r²SCAN+rVV10 run on isolated slab with 8 metal-atom layers built from bulk P42/nmc Hf0.5Zr0.5O2 in the (001) orientation, Miller indices referred to a 3.6 × 3.6 × 5.2 Å cell, alternating Hf and Zr planes, clean surface (remark: the same calculation in HSE06 missed its lab check; the k-mesh can miss a band edge) finished: ionisation energy (from the bulk band edge, mean of both faces) = 8.25 eV
one-shot HSE06 on r²SCAN+rVV10 orbitals and geometries run on isolated MgO(110) slab of 16 cation planes built from the B1 (Fm-3m) phase, pristine surface (remark: this method missed its lab check; the k-mesh can miss a band edge) finished: ionisation energy (from the bulk band edge, mean of both faces) = 6.61 eV